## hexagonal NbCu (P6$_3$/mmc, #194)
DFT (PBEsol) results
B$_0$: 167 GPa

## tetragonal Ta$_7$Mo (P4/mmm, #123)
EAM (force field) results
B$_0$: 198 GPa